Simulation summary

Ge3Se5Sn3Te (No. 99), ε_biax = +1.6% in the (001) plane by r²SCAN → energy relative to the unstrained cell 5.307 meV/atom, mean in-plane stress, positive in tension 2.044 GPa
In4Ti7 (No. 166), [0001] axis strained by +1%, remaining dimensions unchanged by GGA-PBEsol → density of states within about 0.4 eV of the Fermi level 1.340 states/eV per atom, spin polarisation near the Fermi level -3.32 %, energy relative to the unstrained cell 0.810 meV/atom, uniaxial stress, positive in tension 2.073 GPa